- 2H-MoS2 (P63/mmc), Sc substituting for Mo, under +0.75% of biaxial strain in the (0001) plane, 1 in 8: r2SCAN+rVV10 (remark: doubtful: the moment doesn't fit the electron count, so bands are partly filled on this k-mesh) total spin moment m$_s$ of the cell 2.062 μ_B, largest on-site spin moment 0.345 μ_B
- AlGaInP$_3$ (P3m1), cadmium-on-indium substitution (Cd$_\text{In}$), 1 out of 4: PBE (remark: doubtful: the moment doesn't fit the electron count, so bands are partly filled on this k-mesh) total spin moment m$_s$ of the cell 0.551 μ_B, largest on-site spin moment 0.057 μ_B